DFT results

When Hf5S7Se3 (space group Cm) is calculated with rVV10, the bulk elastic modulus is 38 GPa. We ran DFT-PBEsol on the (100) surface of Zr4TiZn (space group Cmmm) (10.8 Å film) and found that its electron work function is 3.82 eV. We ran DD-r2SCANH on In5GaSe4S2 (space group P3m1, trigonal) and found that its calculated largest energy gap near the Fermi level is 1.603 eV and its calculated gap between the highest occupied and lowest unoccupied levels is 1.603 eV. We ran SOGGA11 on a germanium-on-niobium substitution in niobium pentoxide (Nb2O5) (space group P-1, triclinic) (1 of 8 replaced) and found that its net magnetic moment of the simulation cell (spin only) is 1 Bohr magnetons and its max. atomic spin moment ms is 0.680 Bohr magnetons.